Relaxed structures from a DFT study of Mg on Si's site at the perfect screw dislocation in Si (Fd-3m)

They can include metastable forms and reference structures, such as a clean host or a free molecule. Learned potentials proposed many of the starting structures, and made any amorphous part.

The defect in the dipole's cell (MgSi575, net moment 2 μB), relaxed in r2SCAN:
576
Lattice="20.3435 -18.8596 1.9249 19.8426 18.8596 -1.9245 0 0 15.3992" pbc="T T T"
Si 28.886 9.814 -0.957
Si 13.287 8.966 -0.686
Si 26.653 9.074 -0.734
Si 13.28 6.61 -0.623
Si 24.412 13.01 -0.577
Si 17.763 5.877 -0.459
Si 24.436 5.927 -0.531
Si 19.973 9.041 -0.492
Si 15.506 9.772 -0.55
Si 22.193 9.846 -0.536
Si 15.505 12.13 -0.518
Si 22.188 12.205 -0.486
Si 19.98 6.684 -0.449
Si 17.723 12.933 -0.444
Si 17.791 3.523 -0.318
Si 17.701 15.288 -0.314
Si 19.912 16.105 -0.295
Si 13.571 -0.453 0.049
Si 15.734 0.366 -0.028
Si 39.061 0.388 0.004
Si 19.85 18.457 -0.049
Si 5.598 0.443 0.078
Si 28.791 0.544 0.287
Si 24.67 -3.47 0.402
Si 13.505 -2.813 0.359
Si 5.487 2.787 0.356
Si 34.519 3.466 0.387
Si 26.885 -2.67 0.544
Si 32.301 2.646 0.51
Si 11.32 -3.703 0.643
Si 7.719 3.511 0.608
Si 11.307 -6.022 0.717
Si 7.712 5.886 0.706
Si 29.146 -6.669 0.843
Si 30.013 6.67 0.844
Si 29.148 -9.034 0.922
Si 30.018 9.029 0.919
Si 9.055 -6.687 1.042
Si 9.93 9.018 0.976
Si 9.927 6.653 1.053
Si 31.361 -5.901 1.188
Si 27.75 3.688 1.246
Si 27.761 6.006 1.17
Si 12.165 9.761 1.194
Si 25.543 9.849 1.238
Si 31.353 -3.526 1.282
Si 14.409 5.845 1.349
Si 25.545 12.213 1.298
Si 6.764 -2.664 1.376
Si 12.204 2.678 1.351
Si 16.632 6.645 1.441
Si 23.322 6.708 1.405
Si 16.626 9.002 1.391
Si 23.316 9.066 1.372
Si 18.846 9.807 1.432
Si 14.381 12.913 1.395
Si 4.545 -3.486 1.497
Si 33.584 -2.803 1.53
Si 25.565 2.798 1.531
Si 14.425 3.487 1.494
Si 21.103 5.904 1.483
Si 18.838 12.162 1.475
Si 21.056 12.969 1.463
Si 10.286 -0.55 1.602
Si 18.915 2.736 1.64
Si 21.126 3.548 1.617
Si 21.029 15.323 1.602
Si 33.473 -0.458 1.807
Si 25.501 0.44 1.841
Si 23.337 -0.375 1.921
Si 2.198 0.412 1.9
Si 12.405 0.354 1.883
Si 18.989 0.385 1.906
Si 35.698 0.359 1.907
Si 16.782 -0.43 1.954
Si 6.677 -0.339 2.025
Si 19.155 -16.117 2.174
Si 21.371 -15.305 2.199
Si 21.284 -3.534 2.215
Si 16.832 -2.782 2.186
Si 21.348 -12.941 2.323
Si 14.62 -3.59 2.29
Si 23.495 -2.715 2.26
Si 35.654 2.703 2.261
Si 4.363 3.578 2.283
Si 16.879 -12.226 2.369
Si 23.57 -12.132 2.404
Si 16.85 -9.864 2.433
Si 19.091 -6.662 2.356
Si 14.632 -5.945 2.419
Si 21.322 -5.886 2.357
Si 14.654 -13.028 2.461
Si 23.642 -9.771 2.479
Si 25.805 -6.618 2.523
Si 10.155 -2.774 2.51
Si 12.41 -9.092 2.621
Si 19.007 -8.976 2.571
Si 25.845 -8.975 2.62
Si 12.417 -6.743 2.63
Si 28.049 -3.487 2.588
Si 31.149 3.48 2.555
Si 28.039 -5.855 2.71
Si 8.814 2.869 2.655
Si 31.147 5.845 2.694
Si 28.804 0.563 2.809
Si 8.712 0.562 2.93
Si 28.889 9.828 2.898
Si 7.935 -5.868 3.033
Si 11.059 5.85 3.046
Si 32.51 -6.748 3.111
Si 28.903 2.868 3.085
Si 26.659 9.074 3.143
Si 7.947 -3.498 3.152
Si 30.254 -2.768 3.231
Si 11.062 3.483 3.184
Si 13.284 6.636 3.233
Si 26.659 6.717 3.156
Si 13.279 8.998 3.17
Si 24.436 5.934 3.328
Si 15.505 9.781 3.3
Si 22.189 9.838 3.311
Si 15.498 12.137 3.331
Si 24.409 12.997 3.26
Si 34.713 -3.591 3.448
Si 17.756 5.869 3.389
Si 19.975 6.677 3.397
Si 19.969 9.033 3.354
Si 22.186 12.196 3.36
Si 17.716 12.94 3.407
Si 3.395 -2.719 3.478
Si 15.563 2.699 3.475
Si 17.78 3.512 3.527
Si 24.454 3.58 3.455
Si 17.693 15.296 3.539
Si 36.925 -2.786 3.55
Si 22.244 2.771 3.564
Si 19.905 16.107 3.56
Si 26.77 -0.338 3.713
Si 3.244 -0.378 3.817
Si 36.874 -0.432 3.78
Si 15.605 0.357 3.83
Si 22.292 0.422 3.834
Si 39.081 0.385 3.83
Si 19.832 18.457 3.824
Si 13.38 -0.459 3.931
Si 20.103 -0.397 3.862
Si 5.408 0.438 3.896
Si 32.499 0.357 3.856
Si 22.499 -16.097 4.098
Si 18.029 -15.345 4.134
Si 17.948 -3.545 4.135
Si 20.166 -2.748 4.11
Si 30.381 -0.546 4.138
Si 24.641 -3.482 4.247
Si 13.49 -2.804 4.208
Si 5.474 2.797 4.209
Si 34.518 3.487 4.248
Si 18.005 -12.988 4.273
Si 24.687 -12.926 4.332
Si 20.223 -12.175 4.258
Si 20.235 -9.816 4.349
Si 15.759 -6.727 4.331
Si 22.447 -6.653 4.307
Si 17.969 -5.895 4.275
Si 13.533 -12.244 4.433
Si 15.73 -9.086 4.374
Si 22.461 -9.011 4.363
Si 24.67 -5.845 4.402
Si 26.86 -2.663 4.364
Si 32.296 2.68 4.388
Si 26.914 -12.147 4.511
Si 13.517 -9.89 4.51
Si 26.952 -9.792 4.547
Si 11.258 -3.527 4.457
Si 7.66 3.685 4.496
Si 11.265 -5.902 4.554
Si 7.671 6.004 4.572
Si 29.156 -6.683 4.701
Si 30.014 6.651 4.686
Si 29.169 -9.042 4.786
Si 9.947 9.025 4.837
Si 30.006 9.014 4.767
Si 9.049 -6.668 4.901
Si 9.925 6.666 4.9
Si 31.406 -6.019 5.024
Si 27.799 5.885 5.034
Si 31.416 -3.701 5.097
Si 27.808 3.51 5.131
Si 12.171 9.777 5.078
Si 25.525 9.873 5.085
Si 6.773 -2.696 5.195
Si 12.214 2.649 5.228
Si 14.409 5.833 5.195
Si 16.628 8.999 5.239
Si 23.308 9.068 5.222
Si 25.529 12.227 5.152
Si 4.553 -3.507 5.332
Si 14.432 3.471 5.346
Si 21.094 5.909 5.333
Si 16.631 6.641 5.291
Si 23.312 6.711 5.256
Si 18.849 9.805 5.28
Si 18.843 12.162 5.32
Si 14.384 12.913 5.255
Si 21.063 12.971 5.31
Si 33.599 -2.811 5.379
Si 25.577 2.788 5.381
Si 21.04 15.327 5.446
Si 8.692 0.531 5.451
Si 18.906 2.739 5.486
Si 21.116 3.554 5.464
Si 33.664 -0.453 5.689
Si 6.573 -0.372 5.729
Si 18.968 0.388 5.733
Si 25.689 0.444 5.659
Si 16.776 -0.425 5.762
Si 23.464 -0.371 5.762
Si 2.196 0.413 5.799
Si 35.829 0.36 5.764
Si 12.301 0.324 5.877
Si 19.166 -16.125 6.019
Si 21.378 -15.315 6.04
Si 16.82 -2.773 6.036
Si 14.614 -3.594 6.136
Si 21.292 -3.527 6.068
Si 23.508 -2.713 6.118
Si 35.675 2.7 6.102
Si 4.358 3.576 6.139
Si 21.355 -12.957 6.17
Si 16.881 -12.214 6.222
Si 19.099 -6.691 6.195
Si 21.319 -5.883 6.208
Si 14.659 -13.015 6.321
Si 23.574 -12.151 6.257
Si 16.88 -9.856 6.271
Si 23.574 -9.794 6.302
Si 19.103 -9.047 6.259
Si 14.631 -5.95 6.261
Si 12.39 -9.09 6.449
Si 25.803 -9.014 6.432
Si 12.406 -6.733 6.432
Si 25.791 -6.652 6.365
Si 28.011 -3.5 6.409
Si 8.824 2.753 6.362
Si 31.121 3.48 6.432
Si 10.164 -2.883 6.503
Si 28.015 -5.867 6.551
Si 31.131 5.849 6.551
Si 30.359 -0.579 6.658
Si 28.874 9.815 6.741
Si 10.267 -0.578 6.78
Si 7.916 -5.862 6.892
Si 30.258 -2.885 6.936
Si 11.043 5.844 6.889
Si 32.506 -6.728 7.011
Si 7.916 -3.497 7.031
Si 11.031 3.477 7.007
Si 26.648 6.726 6.958
Si 13.292 8.964 7.016
Si 26.644 9.074 6.965
Si 28.913 2.756 7.077
Si 13.28 6.609 7.078
Si 24.411 13.009 7.124
Si 17.762 5.878 7.241
Si 24.434 5.927 7.168
Si 19.972 9.041 7.208
Si 15.509 9.772 7.151
Si 22.193 9.846 7.165
Si 15.505 12.129 7.181
Si 22.188 12.204 7.214
Si 34.709 -3.593 7.304
Si 3.417 -2.727 7.316
Si 15.578 2.713 7.334
Si 24.447 3.573 7.299
Si 19.98 6.685 7.252
Si 17.723 12.931 7.255
Si 36.919 -2.785 7.411
Si 22.235 2.768 7.404
Si 17.79 3.524 7.382
Si 17.701 15.285 7.384
Si 19.912 16.101 7.404
Si 32.393 0.321 7.56
Si 22.287 0.415 7.636
Si 19.851 18.451 7.648
Si 13.569 -0.451 7.749
Si 3.377 -0.387 7.667
Si 20.081 -0.402 7.687
Si 26.664 -0.371 7.707
Si 36.872 -0.436 7.678
Si 15.731 0.373 7.674
Si 39.061 0.383 7.703
Si 5.597 0.442 7.777
Si 22.491 -16.093 7.954
Si 18.041 -15.341 7.978
Si 17.943 -3.562 7.975
Si 20.155 -2.752 7.954
Si 28.783 0.532 7.986
Si 18.014 -12.987 8.118
Si 20.233 -12.183 8.104
Si 17.968 -5.92 8.11
Si 24.646 -3.504 8.1
Si 13.502 -2.811 8.06
Si 5.487 2.787 8.057
Si 34.522 3.467 8.084
Si 24.689 -12.928 8.197
Si 20.23 -9.828 8.159
Si 15.747 -9.086 8.211
Si 22.449 -9.02 8.212
Si 15.748 -6.728 8.183
Si 22.441 -6.663 8.156
Si 24.663 -5.862 8.249
Si 26.866 -2.695 8.241
Si 32.304 2.646 8.208
Si 13.521 -12.233 8.284
Si 13.517 -9.868 8.345
Si 11.317 -3.701 8.343
Si 7.719 3.509 8.307
Si 26.905 -12.129 8.408
Si 26.912 -9.778 8.407
Si 11.304 -6.02 8.417
Si 7.71 5.884 8.406
Si 29.147 -6.671 8.544
Si 30.008 6.668 8.542
Si 29.148 -9.035 8.625
Si 30.005 9.027 8.613
Si 9.052 -6.686 8.742
Si 9.932 9.016 8.674
Si 9.926 6.652 8.753
Si 31.361 -5.902 8.888
Si 27.747 3.684 8.944
Si 27.758 6.003 8.869
Si 12.167 9.76 8.895
Si 25.541 9.85 8.94
Si 31.351 -3.528 8.982
Si 14.409 5.847 9.049
Si 25.544 12.214 8.999
Si 6.763 -2.664 9.076
Si 12.204 2.678 9.051
Si 16.632 6.646 9.142
Si 23.321 6.709 9.105
Si 16.629 9.002 9.093
Si 23.315 9.066 9.073
Si 18.848 9.807 9.134
Si 14.381 12.91 9.094
Si 4.545 -3.487 9.197
Si 33.583 -2.805 9.23
Si 25.562 2.794 9.229
Si 14.424 3.489 9.195
Si 21.102 5.905 9.183
Si 18.839 12.163 9.175
Si 21.057 12.968 9.163
Si 10.285 -0.549 9.302
Si 18.915 2.737 9.34
Si 21.126 3.549 9.317
Si 21.029 15.322 9.302
Si 33.471 -0.461 9.507
Si 25.498 0.435 9.54
Si 23.334 -0.382 9.619
Si 2.204 0.396 9.59
Si 12.404 0.354 9.584
Si 18.988 0.387 9.607
Si 35.695 0.355 9.605
Si 16.779 -0.424 9.652
Si 6.676 -0.338 9.725
Si 19.158 -16.126 9.873
Si 21.37 -15.313 9.892
Si 21.278 -3.541 9.913
Si 16.828 -2.775 9.882
Si 21.348 -12.957 10.024
Si 19.09 -6.705 10.043
Si 14.62 -3.59 9.989
Si 23.489 -2.724 9.959
Si 35.652 2.698 9.96
Si 4.36 3.575 9.982
Si 16.877 -12.226 10.066
Si 23.564 -12.147 10.112
Si 16.87 -9.868 10.119
Si 19.094 -9.064 10.06
Si 14.632 -5.946 10.12
Si 21.308 -5.895 10.055
Si 14.653 -13.03 10.159
Si 23.564 -9.789 10.159
Si 25.792 -6.628 10.221
Si 10.154 -2.773 10.211
Si 12.392 -9.092 10.309
Si 25.787 -8.984 10.288
Si 12.415 -6.743 10.328
Si 28.039 -3.496 10.286
Si 31.147 3.477 10.252
Si 28.029 -5.864 10.407
Si 8.813 2.869 10.355
Si 31.144 5.841 10.391
Si 28.8 0.559 10.507
Si 8.71 0.563 10.63
Si 28.888 9.828 10.598
Si 7.933 -5.867 10.734
Si 11.06 5.85 10.746
Si 32.51 -6.749 10.811
Si 28.901 2.864 10.783
Si 26.659 9.073 10.843
Si 7.946 -3.498 10.852
Si 30.247 -2.774 10.928
Si 11.062 3.484 10.884
Si 13.284 6.636 10.934
Si 26.659 6.716 10.856
Si 13.28 8.998 10.87
Si 24.436 5.933 11.027
Si 15.506 9.781 11.001
Si 22.191 9.839 11.013
Si 15.498 12.137 11.031
Si 24.409 12.998 10.963
Si 34.711 -3.594 11.147
Si 17.756 5.869 11.089
Si 19.976 6.677 11.098
Si 19.97 9.034 11.056
Si 22.187 12.196 11.062
Si 17.717 12.941 11.107
Si 36.923 -2.791 11.248
Si 3.396 -2.719 11.18
Si 15.564 2.699 11.176
Si 17.78 3.513 11.227
Si 24.453 3.579 11.154
Si 17.693 15.298 11.239
Si 22.244 2.769 11.263
Si 19.905 16.108 11.26
Si 26.767 -0.341 11.412
Si 3.243 -0.379 11.516
Si 36.871 -0.439 11.477
Si 15.606 0.357 11.531
Si 22.291 0.419 11.532
Si 39.078 0.376 11.526
Si 19.831 18.46 11.525
Si 13.381 -0.46 11.631
Si 20.102 -0.403 11.561
Si 5.407 0.437 11.596
Si 32.494 0.351 11.554
Si 22.504 -16.122 11.777
Si 18.027 -15.354 11.83
Si 17.948 -3.559 11.819
Si 20.163 -2.755 11.809
Si 30.376 -0.552 11.836
Si 24.637 -3.487 11.947
Si 13.491 -2.804 11.908
Si 5.473 2.796 11.908
Si 34.51 3.478 11.945
Si 18.003 -12.997 11.969
Si 24.683 -12.928 12.041
Si 20.223 -12.19 11.954
Si 20.212 -9.83 11.977
Si 15.714 -9.093 12.04
Si 15.757 -6.733 12.032
Si 22.438 -6.66 12.006
Si 17.971 -5.911 11.954
Si 13.528 -12.249 12.128
Si 22.436 -9.018 12.071
Si 24.661 -5.85 12.101
Si 26.856 -2.666 12.064
Si 32.29 2.675 12.085
Si 26.91 -12.149 12.209
Si 13.505 -9.895 12.185
Si 26.924 -9.794 12.221
Si 11.259 -3.527 12.157
Si 7.658 3.687 12.194
Si 11.265 -5.902 12.253
Si 7.67 6.006 12.272
Si 29.149 -6.686 12.397
Si 30.016 6.651 12.385
Si 29.15 -9.043 12.47
Si 9.935 9.026 12.527
Si 30.014 9.014 12.463
Si 9.049 -6.668 12.6
Si 9.923 6.668 12.598
Si 31.4 -6.025 12.722
Si 27.801 5.884 12.733
Si 31.409 -3.707 12.794
Si 27.81 3.51 12.83
Si 12.163 9.777 12.773
Si 25.529 9.873 12.787
Si 6.773 -2.696 12.897
Si 12.214 2.649 12.928
Si 14.409 5.833 12.896
Si 16.628 9 12.939
Si 23.311 9.067 12.923
Si 25.531 12.226 12.852
Si 4.552 -3.504 13.034
Si 14.433 3.471 13.047
Si 21.095 5.907 13.032
Si 16.631 6.641 12.991
Si 23.313 6.71 12.956
Si 18.849 9.806 12.98
Si 18.843 12.164 13.021
Si 14.383 12.913 12.954
Si 21.063 12.973 13.01
Si 33.592 -2.822 13.077
Si 25.578 2.788 13.08
Si 21.04 15.33 13.147
Si 8.691 0.532 13.151
Si 18.907 2.736 13.185
Si 21.117 3.552 13.164
Si 33.653 -0.468 13.387
Si 6.572 -0.372 13.43
Si 18.968 0.384 13.432
Si 25.689 0.445 13.357
Si 16.779 -0.434 13.459
Si 23.463 -0.372 13.46
Si 35.816 0.337 13.462
Si 2.196 0.416 13.5
Si 12.302 0.323 13.577
Si 19.161 -16.135 13.717
Si 21.386 -15.356 13.713
Si 16.826 -2.785 13.726
Si 21.363 -13.009 13.847
Si 18.995 -9.034 13.786
Si 14.616 -3.596 13.834
Si 21.292 -3.537 13.768
Si 23.508 -2.713 13.819
Si 35.648 2.67 13.802
Si 4.358 3.576 13.838
Si 16.869 -12.225 13.912
Si 16.831 -9.866 13.943
Si 19.09 -6.698 13.884
Si 21.319 -5.897 13.913
Si 14.651 -13.024 14.017
Si 23.565 -12.15 13.966
Si 23.571 -9.79 14.01
Si 14.631 -5.951 13.959
Si 12.401 -9.092 14.142
Si 25.802 -9.016 14.12
Si 12.408 -6.735 14.13
Si 25.786 -6.651 14.065
Si 28.009 -3.498 14.109
Si 8.822 2.755 14.061
Si 31.124 3.484 14.131
Si 28.012 -5.866 14.249
Si 10.165 -2.883 14.203
Si 31.134 5.853 14.251
Si 30.357 -0.579 14.357
Si 10.268 -0.578 14.48
Si 7.918 -5.862 14.592
Si 30.257 -2.885 14.634
Si 11.043 5.846 14.588
Si 32.504 -6.728 14.709
Si 7.917 -3.497 14.731
Si 11.03 3.478 14.706
Si 26.651 6.725 14.657
Si 28.918 2.764 14.777
Si 34.709 -3.593 15.003
Si 3.415 -2.72 15.02
Si 15.58 2.707 15.034
Si 24.449 3.573 14.999
Si 36.919 -2.784 15.111
Si 22.237 2.767 15.103
Si 32.391 0.32 15.26
Si 22.288 0.414 15.336
Si 3.373 -0.376 15.373
Si 20.082 -0.405 15.386
Si 26.674 -0.354 15.405
Si 36.872 -0.434 15.379
Si 22.489 -16.088 15.654
Si 18.007 -15.382 15.674
Si 17.945 -3.569 15.672
Si 20.157 -2.756 15.653
Si 17.973 -13.038 15.813
Si 20.199 -12.384 15.759
Si 17.966 -5.928 15.805
Si 24.69 -12.927 15.896
Mg 20.251 -9.823 15.868
Si 15.751 -9.083 15.908
Si 15.746 -6.727 15.883
Si 22.489 -6.621 15.861
Si 13.524 -12.231 15.984
Si 13.523 -9.866 16.047
Si 22.62 -8.937 15.97
Si 24.693 -5.815 15.952
Si 26.906 -12.126 16.108
Si 26.911 -9.775 16.104
